{"compound": "free-standing θ-Al2O3(100) slab (C2/m) with 6 cation layers", "system": "indexing cell 11.8 × 2.9 × 5.6 Å, surface cell 2×1, H2O coverage per face: 3 per 33 Å²", "method": "PBEsol on r²SCAN+rVV10 geometries", "remark": "not checked against measurements", "energy relative to the bulk α (corundum, R-3c) phase and free H2O at 0 K [meV per cation]": 23.7, "energy of the crystal that it was cut from relative to the bulk α (corundum, R-3c) phase [meV per cation]": 94.7}